Relaxed structures from a DFT study of Ni(CH3CH(CH3)NCHCHNC(CH3)CH3) adsorbed on Ni/Si-terminated NiSi(010) (axes b < a < c)

They can include metastable forms and reference structures, such as a clean host or a free molecule. Learned potentials proposed many of the starting structures, and made any amorphous part.

A slab (C8H15N2Ni61Si60), relaxed in rev-vdW-DF2 with the first 48 atoms held:
146
Lattice="15.2252 0 0 -4.7476 11.3801 0 0 0 25" pbc="T T F"
Ni 6.304 1.151 6
Ni 13.917 1.151 6
Ni 0.941 2.584 6
Ni 8.554 2.584 6
Si 3.21 2.788 6
Si 10.822 2.788 6
Si -1.292 3.429 6
Si 6.32 3.429 6
Ni 2.184 4.944 6
Ni 9.797 4.944 6
Ni 4.434 6.378 6
Ni 12.046 6.378 6
Si -0.91 6.582 6
Si 6.702 6.582 6
Si 2.2 7.222 6
Si 9.813 7.222 6
Ni -1.936 8.738 6
Ni 5.677 8.738 6
Ni 0.314 10.171 6
Ni 7.926 10.171 6
Si 2.582 10.375 6
Si 10.195 10.375 6
Si -1.92 11.015 6
Si 5.693 11.015 6
Si 4.785 0.365 7.682
Si 12.397 0.365 7.682
Si 0.283 1.005 7.682
Si 7.895 1.005 7.682
Ni 2.552 1.209 7.682
Ni 10.164 1.209 7.682
Ni 4.801 2.643 7.682
Ni 12.414 2.643 7.682
Si 0.665 4.158 7.682
Si 8.277 4.158 7.682
Si 3.775 4.798 7.682
Si 11.388 4.798 7.682
Ni -1.569 5.003 7.682
Ni 6.044 5.003 7.682
Ni 0.681 6.436 7.682
Ni 8.294 6.436 7.682
Si 4.157 7.952 7.682
Si 11.77 7.952 7.682
Si -0.345 8.592 7.682
Si 7.268 8.592 7.682
Ni 1.924 8.796 7.682
Ni 9.537 8.796 7.682
Ni -3.439 10.229 7.682
Ni 4.174 10.229 7.682
Ni 13.94 1.111 9.345
Si 10.756 2.839 9.285
Si -1.231 3.381 9.282
Si -0.959 6.636 9.288
Si 2.256 7.184 9.306
Si 2.541 10.398 9.305
Si 5.741 10.938 9.278
Ni 6.264 1.165 9.375
Ni 0.972 2.551 9.36
Ni 8.495 2.608 9.379
Si 3.248 2.754 9.412
Si 6.26 3.452 9.408
Ni 2.203 4.908 9.357
Ni 9.754 4.963 9.387
Ni 4.457 6.346 9.384
Ni 12.008 6.397 9.376
Si 6.737 6.535 9.418
Si 9.777 7.235 9.385
Ni 5.7 8.678 9.39
Ni -1.971 8.757 9.364
Ni 7.957 10.127 9.352
Ni 0.275 10.187 9.357
Si 10.22 10.334 9.395
Si -1.963 11.029 9.389
Ni 10.17 1.18 10.822
Ni 12.412 2.643 10.837
Ni -1.544 4.999 10.864
Ni 0.671 6.452 10.869
Ni 1.944 8.794 10.911
Ni 4.185 10.216 10.925
Si 12.349 0.378 10.958
Si 7.918 0.938 10.964
Si 0.619 4.178 10.98
Si 11.435 4.734 10.973
Si 4.135 7.97 11.025
Si -0.317 8.571 10.998
Si 4.787 0.374 11.09
Si 0.256 1.057 11.089
Ni 2.543 1.166 11.13
Si 8.238 4.159 11.115
Si 3.762 4.824 11.1
Si 11.826 7.96 11.114
Si 7.306 8.617 11.072
Ni 9.585 8.761 11.123
Ni 4.758 2.675 11.214
Ni 6.045 4.988 11.169
Ni 8.284 6.428 11.168
Ni -3.482 10.25 11.159
Ni 6.373 1.056 12.546
Ni 8.655 2.433 12.47
Ni 2.023 5.031 12.55
Ni 12.194 6.209 12.544
Ni 13.728 1.272 12.557
Si 10.957 2.639 12.639
Ni 0.755 2.658 12.603
Si 2.97 2.927 12.634
Ni 9.898 4.723 12.56
Ni 4.267 6.441 12.592
Si 10.064 6.968 12.647
Ni -1.841 8.611 12.617
Ni 5.651 8.744 12.574
Ni 0.403 10.075 12.561
Ni 7.751 10.3 12.616
Si 9.981 10.582 12.632
Si 5.614 11.117 12.648
Si -1.366 3.575 12.675
Si -0.757 6.566 12.677
Si 2.136 7.324 12.679
Si 2.672 10.4 12.686
Si -1.76 10.863 12.697
Si 6.467 3.324 12.787
Si 6.517 6.472 12.921
Ni 8.165 7.981 13.239
N 6.673 5.593 14.511
C 6.357 4.127 14.593
H 4.197 4.474 14.629
H 9.898 9.43 14.845
H 8.428 3.616 15.101
N 8.336 8.091 15.085
H 4.699 2.859 15.215
C 4.965 3.927 15.199
H 7.25 2.316 15.395
C 7.407 3.404 15.455
C 6.899 6.206 15.695
C 9.331 9.015 15.697
H 7.964 10.702 15.694
C 7.627 7.369 15.953
H 10.772 7.424 16.044
H 4.934 4.291 16.241
C 8.64 10.186 16.393
H 7.333 3.692 16.517
H 6.534 5.689 16.586
C 10.33 8.274 16.586
H 9.393 10.908 16.741
H 11.143 8.959 16.869
H 7.691 7.634 17.014
H 8.056 9.854 17.264
H 9.867 7.898 17.51

A slab (C8H15N2Ni61Si60), relaxed in rev-vdW-DF2 with the first 48 atoms held:
146
Lattice="15.2252 0 0 -4.7476 11.3801 0 0 0 25" pbc="T T F"
Ni 6.304 1.151 6
Ni 13.917 1.151 6
Ni 0.941 2.584 6
Ni 8.554 2.584 6
Si 3.21 2.788 6
Si 10.822 2.788 6
Si -1.292 3.429 6
Si 6.32 3.429 6
Ni 2.184 4.944 6
Ni 9.797 4.944 6
Ni 4.434 6.378 6
Ni 12.046 6.378 6
Si -0.91 6.582 6
Si 6.702 6.582 6
Si 2.2 7.222 6
Si 9.813 7.222 6
Ni -1.936 8.738 6
Ni 5.677 8.738 6
Ni 0.314 10.171 6
Ni 7.926 10.171 6
Si 2.582 10.375 6
Si 10.195 10.375 6
Si -1.92 11.015 6
Si 5.693 11.015 6
Si 4.785 0.365 7.682
Si 12.397 0.365 7.682
Si 0.283 1.005 7.682
Si 7.895 1.005 7.682
Ni 2.552 1.209 7.682
Ni 10.164 1.209 7.682
Ni 4.801 2.643 7.682
Ni 12.414 2.643 7.682
Si 0.665 4.158 7.682
Si 8.277 4.158 7.682
Si 3.775 4.798 7.682
Si 11.388 4.798 7.682
Ni -1.569 5.003 7.682
Ni 6.044 5.003 7.682
Ni 0.681 6.436 7.682
Ni 8.294 6.436 7.682
Si 4.157 7.952 7.682
Si 11.77 7.952 7.682
Si -0.345 8.592 7.682
Si 7.268 8.592 7.682
Ni 1.924 8.796 7.682
Ni 9.537 8.796 7.682
Ni -3.439 10.229 7.682
Ni 4.174 10.229 7.682
Ni 0.965 2.553 9.345
Si 10.76 2.854 9.292
Si -1.254 3.376 9.296
Ni 2.209 4.883 9.346
Si -0.97 6.635 9.28
Si 2.264 7.151 9.27
Si 2.52 10.437 9.268
Si 5.759 10.957 9.281
Ni 13.937 1.104 9.408
Ni 6.255 1.173 9.362
Ni 8.503 2.608 9.364
Si 3.232 2.721 9.396
Si 6.275 3.457 9.407
Ni 9.754 4.984 9.377
Ni 4.47 6.33 9.374
Ni 11.995 6.401 9.38
Si 6.745 6.546 9.413
Si 9.771 7.266 9.427
Ni 5.719 8.684 9.403
Ni -1.971 8.758 9.355
Ni 7.947 10.136 9.361
Ni 0.269 10.185 9.352
Si 10.204 10.339 9.375
Si -1.948 11.036 9.395
Ni 0.678 6.438 10.83
Ni 1.935 8.787 10.81
Ni 4.162 10.243 10.839
Ni 10.166 1.195 10.853
Ni 12.377 2.67 10.869
Ni -1.577 5.01 10.863
Si 12.333 0.351 11.027
Si 7.908 0.954 10.969
Si 0.625 4.18 10.969
Si 11.402 4.805 11.024
Si 4.098 7.975 10.957
Si -0.322 8.525 10.977
Si 4.841 0.309 11.127
Si 0.336 1.07 11.091
Ni 4.749 2.611 11.14
Si 8.299 4.188 11.099
Si 3.76 4.799 11.098
Si 11.876 7.967 11.085
Ni 9.543 8.817 11.147
Ni -3.464 10.271 11.091
Ni 2.608 1.125 11.208
Ni 6.049 4.964 11.183
Ni 8.275 6.474 11.171
Si 7.294 8.64 11.188
Ni 13.791 1.319 12.446
Ni 8.643 2.448 12.506
Ni 5.498 8.795 12.513
Ni 6.406 0.965 12.608
Ni 0.812 2.68 12.6
Si 10.902 2.792 12.619
Si 6.466 3.209 12.621
Ni 9.862 4.873 12.6
Ni 2.013 5.077 12.553
Ni 12.122 6.321 12.611
Ni 4.256 6.451 12.552
Si 2.137 7.393 12.644
Ni 0.491 9.945 12.576
Si -1.697 10.667 12.649
Si 5.618 11.093 12.616
Si 3.027 2.969 12.68
Si -1.306 3.589 12.668
Si -0.723 6.327 12.704
Si 2.765 10.312 12.679
Si 10.02 10.656 12.659
Si 6.522 6.639 12.761
Ni -1.647 8.416 12.757
Ni 7.778 10.292 12.793
Si 9.685 7.124 12.994
Ni 11.215 8.699 13.113
H 8.798 4.859 14.324
N 10.358 10.059 14.343
N 8.49 7.529 14.395
C 7.376 6.54 14.543
C 8.94 9.973 14.639
C 8.192 8.795 14.749
H -3.029 10.8 14.923
C 7.989 5.223 14.998
H 7.24 4.42 15.052
H 0.009 1.278 15.163
H 7.232 8.946 15.244
H 8.541 10.819 15.207
H 5.693 7.778 15.308
C -4.001 10.617 15.421
C 6.313 6.914 15.587
H 5.626 6.061 15.687
C 0.247 0.571 15.974
H 8.449 5.355 15.993
H -3.363 8.651 16.082
C -3.799 9.567 16.508
H 14.582 0.452 16.61
H 1.036 1.021 16.595
H 6.775 7.098 16.573
H 10.464 9.308 16.979
H -3.128 9.949 17.291

A slab (C8H15N2Ni61Si60), relaxed in rev-vdW-DF2 with the first 48 atoms held:
146
Lattice="15.2252 0 0 -4.7476 11.3801 0 0 0 25" pbc="T T F"
Ni 6.304 1.151 6
Ni 13.917 1.151 6
Ni 0.941 2.584 6
Ni 8.554 2.584 6
Si 3.21 2.788 6
Si 10.822 2.788 6
Si -1.292 3.429 6
Si 6.32 3.429 6
Ni 2.184 4.944 6
Ni 9.797 4.944 6
Ni 4.434 6.378 6
Ni 12.046 6.378 6
Si -0.91 6.582 6
Si 6.702 6.582 6
Si 2.2 7.222 6
Si 9.813 7.222 6
Ni -1.936 8.738 6
Ni 5.677 8.738 6
Ni 0.314 10.171 6
Ni 7.926 10.171 6
Si 2.582 10.375 6
Si 10.195 10.375 6
Si -1.92 11.015 6
Si 5.693 11.015 6
Si 4.785 0.365 7.682
Si 12.397 0.365 7.682
Si 0.283 1.005 7.682
Si 7.895 1.005 7.682
Ni 2.552 1.209 7.682
Ni 10.164 1.209 7.682
Ni 4.801 2.643 7.682
Ni 12.414 2.643 7.682
Si 0.665 4.158 7.682
Si 8.277 4.158 7.682
Si 3.775 4.798 7.682
Si 11.388 4.798 7.682
Ni -1.569 5.003 7.682
Ni 6.044 5.003 7.682
Ni 0.681 6.436 7.682
Ni 8.294 6.436 7.682
Si 4.157 7.952 7.682
Si 11.77 7.952 7.682
Si -0.345 8.592 7.682
Si 7.268 8.592 7.682
Ni 1.924 8.796 7.682
Ni 9.537 8.796 7.682
Ni -3.439 10.229 7.682
Ni 4.174 10.229 7.682
Si 3.153 2.839 9.287
Si 6.382 3.394 9.301
Si 6.636 6.602 9.307
Si 9.854 7.179 9.3
Ni 0.327 10.147 9.349
Ni 7.888 10.179 9.338
Si 10.143 10.426 9.292
Si -1.893 10.977 9.3
Ni 6.337 1.111 9.387
Ni 13.883 1.177 9.367
Ni 8.577 2.549 9.359
Ni 0.897 2.61 9.375
Si 10.838 2.762 9.369
Si -1.31 3.464 9.409
Ni 9.816 4.908 9.354
Ni 2.153 4.961 9.366
Ni 12.069 6.347 9.387
Ni 4.382 6.378 9.418
Si -0.885 6.538 9.4
Si 2.168 7.224 9.375
Ni -1.929 8.701 9.37
Ni 5.639 8.747 9.357
Si 2.611 10.352 9.386
Si 5.654 11.02 9.38
Si 4.715 0.402 10.949
Ni 2.528 1.231 10.899
Ni 4.803 2.648 10.856
Ni 6.062 4.956 10.944
Ni 8.28 6.431 10.869
Ni 9.531 8.803 10.882
Ni -3.467 10.273 10.9
Si 0.277 1.001 11.02
Si 8.261 4.16 11.006
Si 11.688 7.999 10.98
Si 7.287 8.565 10.98
Si 12.422 0.343 11.064
Si 7.925 0.989 11.109
Ni 10.198 1.185 11.101
Ni 12.38 2.644 11.1
Si 0.793 4.198 11.118
Si 3.746 4.732 11.067
Si 11.387 4.8 11.09
Si 4.179 7.989 11.092
Si -0.336 8.594 11.063
Ni 1.94 8.772 11.07
Ni -1.545 4.972 11.181
Ni 0.671 6.479 11.163
Ni 4.145 10.243 11.16
Ni 6.194 1.125 12.513
Ni 4.554 6.285 12.486
Ni -2.081 8.855 12.498
Ni 0.129 10.241 12.491
Ni 13.949 1 12.602
Ni 0.993 2.521 12.573
Ni 8.47 2.604 12.589
Si 3.352 2.682 12.633
Si 6.319 3.406 12.634
Ni 9.689 5.013 12.558
Ni 11.825 6.468 12.573
Si 6.821 6.597 12.643
Si -1.184 6.797 12.646
Ni 5.758 8.645 12.587
Ni 8.019 10.041 12.572
Si 10.704 2.925 12.715
Si 2.432 7.091 12.673
Si 9.664 7.335 12.681
Si 10.294 10.347 12.68
Si 5.883 10.9 12.657
Si -1.967 11.147 12.694
Si -1.332 3.207 12.784
Si 2.395 10.345 12.758
Ni 2.377 4.791 12.932
Ni -0.044 4.951 13.276
N 1.969 7.961 14.219
H 4.548 8.607 14.489
C 2.483 9.349 14.505
N 1.37 4.96 14.646
H 1.648 2.106 14.747
C 0.98 7.433 14.947
C 0.61 6.068 15.031
C 3.868 9.198 15.131
H 0.548 10.228 15.098
H 4.328 10.184 15.297
H 0.031 2.533 15.389
H 3.687 3.666 15.445
C 1.582 10.124 15.47
C 1.11 2.588 15.585
H 0.395 8.103 15.581
H 1.983 11.143 15.575
C 1.571 4.017 15.807
H -0.135 5.888 15.817
H 3.795 8.673 16.101
C 3.042 4.101 16.223
H 3.348 5.147 16.374
H 1.33 1.989 16.483
H 1.562 9.666 16.474
H 0.965 4.426 16.636
H 3.198 3.548 17.161

A slab (C8H15N2Ni61Si60), relaxed in rev-vdW-DF2 with the first 48 atoms held:
146
Lattice="15.2252 0 0 -4.7476 11.3801 0 0 0 25" pbc="T T F"
Ni 6.304 1.151 6
Ni 13.917 1.151 6
Ni 0.941 2.584 6
Ni 8.554 2.584 6
Si 3.21 2.788 6
Si 10.822 2.788 6
Si -1.292 3.429 6
Si 6.32 3.429 6
Ni 2.184 4.944 6
Ni 9.797 4.944 6
Ni 4.434 6.378 6
Ni 12.046 6.378 6
Si -0.91 6.582 6
Si 6.702 6.582 6
Si 2.2 7.222 6
Si 9.813 7.222 6
Ni -1.936 8.738 6
Ni 5.677 8.738 6
Ni 0.314 10.171 6
Ni 7.926 10.171 6
Si 2.582 10.375 6
Si 10.195 10.375 6
Si -1.92 11.015 6
Si 5.693 11.015 6
Si 4.785 0.365 7.682
Si 12.397 0.365 7.682
Si 0.283 1.005 7.682
Si 7.895 1.005 7.682
Ni 2.552 1.209 7.682
Ni 10.164 1.209 7.682
Ni 4.801 2.643 7.682
Ni 12.414 2.643 7.682
Si 0.665 4.158 7.682
Si 8.277 4.158 7.682
Si 3.775 4.798 7.682
Si 11.388 4.798 7.682
Ni -1.569 5.003 7.682
Ni 6.044 5.003 7.682
Ni 0.681 6.436 7.682
Ni 8.294 6.436 7.682
Si 4.157 7.952 7.682
Si 11.77 7.952 7.682
Si -0.345 8.592 7.682
Si 7.268 8.592 7.682
Ni 1.924 8.796 7.682
Ni 9.537 8.796 7.682
Ni -3.439 10.229 7.682
Ni 4.174 10.229 7.682
Si 10.714 2.901 9.211
Si -1.175 3.316 9.211
Si -1.045 6.702 9.2
Si 2.329 7.096 9.201
Si 2.454 10.484 9.204
Si 5.819 10.882 9.209
Ni 13.973 1.057 9.371
Ni 6.22 1.203 9.393
Ni 1.001 2.504 9.403
Ni 8.476 2.622 9.369
Si 6.258 3.478 9.415
Ni 2.249 4.838 9.403
Ni 9.719 4.991 9.38
Ni 4.496 6.296 9.367
Ni 11.943 6.426 9.368
Si 6.775 6.487 9.441
Si 9.721 7.272 9.44
Ni 5.743 8.615 9.409
Ni -2.028 8.8 9.391
Ni 7.989 10.088 9.395
Ni 0.21 10.227 9.373
Si 10.259 10.292 9.439
Si 3.279 2.701 9.457
Si -2.016 11.097 9.469
Ni 10.194 1.185 10.641
Ni 0.653 6.462 10.632
Ni 1.93 8.771 10.632
Ni 4.15 10.206 10.629
Ni 12.4 2.659 10.667
Ni -1.564 4.995 10.652
Si 12.336 0.402 10.931
Si 7.966 0.903 10.896
Si 0.573 4.206 10.912
Si 11.422 4.734 10.934
Si -0.312 8.526 10.92
Si 4.067 7.916 10.966
Si 4.849 0.345 11.196
Si 0.26 1.079 11.203
Ni 4.77 2.643 11.247
Si 8.379 4.127 11.187
Si 3.768 4.917 11.205
Ni 6.131 4.967 11.199
Si 11.836 7.916 11.198
Si 7.234 8.617 11.22
Ni 8.254 6.436 11.284
Ni 9.549 8.723 11.269
Ni -3.504 10.238 11.267
Ni 2.576 1.173 11.353
Ni 13.594 1.423 12.545
Ni 8.872 2.233 12.53
Ni 1.812 5.215 12.507
Ni 5.323 8.994 12.51
Ni 0.616 9.856 12.53
Ni 6.572 0.792 12.597
Si 11.185 2.612 12.644
Ni 0.617 2.807 12.622
Si -1.511 3.773 12.636
Ni 10.023 4.643 12.644
Ni 12.339 6.053 12.562
Si -0.564 6.393 12.622
Si 1.975 7.545 12.591
Ni -1.717 8.438 12.623
Si 2.964 10.127 12.629
Ni 7.626 10.344 12.61
Si 5.496 11.331 12.607
Si 6.688 3.037 12.656
Si 10.119 6.885 12.695
Si 9.844 10.64 12.666
Si -1.623 10.671 12.666
Ni 4.097 6.576 12.796
Si 6.415 6.825 12.78
Si 2.845 3.08 12.851
Ni 4.916 4.202 13.225
H 4.408 1.263 14.29
N 4.957 5.677 14.431
N 3.69 3.207 14.492
H 7.543 4.647 14.717
C 6.245 6.407 14.697
H 2.041 1.146 15.143
C 4.09 1.903 15.135
H 5.224 8.296 15.124
C 7.297 5.518 15.345
C 3.341 4.234 15.439
C 4.03 5.399 15.449
H 8.225 6.086 15.514
C 6.03 7.667 15.536
H 6.12 2.56 15.568
H 6.952 8.267 15.557
C 2.9 1.239 15.827
C 5.276 2.073 16.078
H 3.183 0.229 16.159
H 2.563 4.02 16.174
H 3.832 6.165 16.205
H 6.939 5.146 16.321
H 5.611 1.084 16.425
H 5.78 7.408 16.58
H 2.58 1.804 16.715
H 5.004 2.674 16.958
